## Zn2SnSiAs4 [I-42m]
HSE06 results
computed widest DOS gap near the Fermi level EF: 0.773 eV
computed gap between the highest occupied and lowest unoccupied levels: 0.773 eV

## Cs2US4 [I4/mmm], tantalum-on-uranium substitution, 1 in every 5 substituted
r2SCAN results
remark: doubtful: the moment doesn't fit the electron count, so bands are partly filled on this k-mesh
total magnetic moment per cell: 0.504 Bohr magnetons
maximum site-projected spin moment: 0.046 Bohr magnetons